Computed values

[TPSS] Cd2SeTe in P3m1, +4.5% shear strain between [0001] and [11-20]: calculated Eg = 0.4 eV
[OFR2] CuGeBiSe in R3m (remark: doubtful: it includes the strain energy of another functional's geometry): formation energy per atom = 0.0 eV atom⁻¹
[PET-OMat-S (machine-learned potential)] CoCuAl₃ in I4mm, tetragonal (remark: doubtful: it relaxed to a cell whose proportions differ from the given one's by over 8%): cell volume per atom = 13 Å³/atom
[GGA-PBEsol] Ru₂PdNiSiGe₃ in P1, triclinic, P1 ordering, 17% unlike pairs (remark: doubtful: a label or description may not fit the structure that was computed): energy relative to the Cm ordering = -5.678 meV atom⁻¹
[r2SCAN meta-GGA] alpha-Ti₃Au: formation energy per atom = -0.3 eV atom⁻¹
[r2SCAN meta-GGA] Ga₃In₂SbN₃As₃ in P31m, trigonal: D(E) averaged from about 0.4 eV below to about 0.4 eV above EF = 0.254 states/eV per atom
[MACE-MPA-0 (machine-learned potential)] Ti₂Ni₆B in Fm3̄m, cubic: lowest zone-center optical phonon frequency (negative if imaginary) = 99.99 cm-1
[r²SCAN-L] VWO₄ in Pmc2₁, orthorhombic: D(E) averaged from about 0.4 eV below to about 0.4 eV above EF = 0.348 states/eV per atom, spin polarization near the Fermi level = 49.06 %, maximum local spin moment = 1.714 μ_B
[rVV10] ZrCr₂Se₈ in P3̄m1, trigonal (remark: without LO-TO splitting): maximum zone-center phonon frequency (no LO-TO splitting) = 397 cm-1
[r2SCAN meta-GGA] MoNbV₂C₃ in R3m, rhombohedral: cell volume per atom = 11 Å³/atom
[r2SCAN meta-GGA] Cs2NiRhS4 in P2/c, -2% uniaxial strain along [010]: lattice parameter along the a axis = 7.759 angstrom, unit-cell parameter b = 7.297 angstrom, unit-cell edge length c = 6.435 angstrom, crystal density = 5.237 g/cm3, mean nearest-neighbour (NN) spacing = 2.627 angstrom, shortest Cs nearest-neighbour distance = 3.325 angstrom
[MACE-MPA-0 (machine-learned potential)] Sc₄NiPd₂Zn in R3̄m, rhombohedral: isotropic shear modulus μ (Hill approximation) = 35.40 GPa, Young's modulus E in the Hill approximation = 93.76 GPa, C11 = 138.3 GPa, C12 = 68.39 GPa, C13 = 60.84 GPa, C33 = 143.9 GPa
[r2SCAN meta-GGA] Cs₂Fe₃ZrF₁₂ in C2/m, monoclinic: maximum local spin moment = 3.700 μ_B
[rMS-RPBEl] Lu₂C in P3̄m1, trigonal: cell volume per atom = 21 Å³/atom
[MACE-MPA-0 (machine-learned potential)] Cs₂NaCoC₆N₆ in Fm3̄m, cubic, biaxially strained by +1.2% in the (001) plane: strain energy Es = 0.927 meV atom⁻¹, average in-plane normal stress (+ tensile, − compressive) = 0.575 GPa
[vdW-DF] Au₃Ag in I4/mmm, tetragonal: cell volume per atom = 19 Å³/atom
[GGA-PBEsol] PbSnSeTe in Pmm2, orthorhombic, biaxially strained by +2.4% in the (001) plane: cell volume per atom = 31 Å³/atom
[r²SCAN+D3(BJ)] C7H10O5 in P21: lowest zone-center optical phonon frequency (negative if imaginary) = 47.31 cm-1
[GFN1-xTB (tight binding)] InGa₂Al₂P₅ in C222₁, orthorhombic: energy relative to the I4̄m2 ordering = -38.19 meV atom⁻¹
[HSE12s] Hf₄TiMo in Amm2, orthorhombic, at a pressure of 2 GPa: cell volume per atom = 20 Å³/atom
[HSE06 hybrid DFT] Mg₃IrAu₂ in P4/mmm, tetragonal: calculated Eg = 0.0 eV
[MS-PBEl] Ag₂HgGeSeTe₃ in Aem2, orthorhombic, Cm ordering, 42% unlike pairs: calculated Eg = 0.0 eV
[DFT-LDA] ordered Mg₀.₅Zn₀.₅S in P3m1, trigonal: cell volume per atom = 21 Å³/atom
[PET-OMat-S (machine-learned potential)] Ge4SSe2Te in I-42m (remark: doubtful: it relaxed to a cell whose proportions differ from the given one's by over 8%; without LO-TO splitting): maximum zone-center phonon frequency (no LO-TO splitting) = 175 cm-1
[SG4] La₃Y₂LuO₉ in P3m1, trigonal (remark: doubtful): hole effective mass (harmonic mean over directions) = 4.520 m_e
[PBEsol+DMFT] BeCu₄S₅ in R3m, rhombohedral, biaxially strained by -1% in the (112̄0) plane: largest screened d-shell local moment in the paramagnetic phase = 0.031 μ_B, largest instantaneous d-shell magnetic moment = 0.561 μ_B, mass enhancement m*/m = 1.037
[r2SCAN meta-GGA] NiGaSe2 in P-4m2, at 6 GPa: ΔV/V = -6.566 %
[GFN1-xTB (tight binding)] Pb₃ZnTe₄ in P4̄3m, cubic: cell volume per atom = 40 Å³/atom
[r2SCAN meta-GGA] CsKSn₂As₂ in P3m1, trigonal: C13 = 16.12 GPa, C33 = 43.78 GPa, C44 = 17.43 GPa, νH = 0.242, vL (polycrystal) = 3.329 km/s, polycrystalline transverse sound velocity = 1.942 km/s
[r2SCAN meta-GGA] TiPdNi4 in F-43m, -2.4% uniaxial strain along [001]: D(E) averaged from about 0.2 eV below to about 0.2 eV above EF = 0.951 states/eV per atom, strain energy Es = 5.547 meV atom⁻¹, uniaxial stress σ (positive in tension) = -6.081 GPa
[GGA-PBEsol] Ta₅V₂ in I4/mmm, tetragonal: cell volume per atom = 16 Å³/atom
[SOGGA11] Sc₂SiSe in Cmcm, orthorhombic: cell volume per atom = 20 Å³/atom